We ran r²SCAN on NaBaGe (Cmcm) and found that its E_form is -0.5 eV atom⁻¹. When Cu₄Hg₈PtGa₃S₁₆ (I4̄) is calculated with r²SCAN, the site magnetic moment (max.) is 0.70 Bohr magnetons, the magnetization is 0.00 T and the min(E_non-FM) − EFM is -67 meV per magnetic atom. When Rb₂Fe₂TiMo₆O₂₄ (P1̄) is calculated with r²SCAN+U, the G-modulus is 17 GPa and the Young's modulus (Y) is 42 GPa. When C₅H₉ON (P2₁/c) is calculated with r²SCAN+rVV10, the E_form is -0.3 eV atom⁻¹.